Computed values

According to GGA-PBEsol, HfZr2TiO8 (Pm) (+1.5% biaxial strain in the (001) plane) has a directional harmonic mean hole mass ⟨1/mh*⟩⁻¹ of 2.622 mₑ, a strain energy per atom of 2.620 meV per atom and a mean in-plane stress (negative in compression) of 1.474 GPa.

At the GGA-PBEsol level, wurtzite gallium(III) nitride (-1.5% biaxial strain in the (11-20) plane) shows an a-axis lattice constant of 3.155 Å, a lattice parameter c of 5.108 Å, a mass density of 6.235 g cm⁻³, an average nearest-neighbour interatomic distance of 1.931 Å, a minimum distance from Ga to its nearest neighbors of 1.931 Å and a distance from Ga to its farthest first-shell neighbor of 1.937 Å. In the lab, GaN (wurtzite, P63mc) shows a = 3.189, c = 5.186 Å (single crystal, 5e+19 carriers per cm³, 298 K, high-pressure grown platelets). In the lab, unstrained GaN (wurtzite, P63mc) shows a density of 6.1 g/cm³ (300 K).

According to GGA-PBEsol, lithium nitride (P6/mmm) (-0.5% biaxial strain in the (0001) plane) (remark: without LO-TO splitting) has a top zone-centre optical mode of 685 cm^-1.

At the GGA-PBE level, AuScZn2 (Fm-3m) shows a calculated E_gap of 0.00 eV.